First-principles data

## CuGaO6Si2 (No. 155)
SevenNet-0 (machine-learned potential) results
min. optical phonon freq. at Γ (imag. as negative): -138.8 cm-1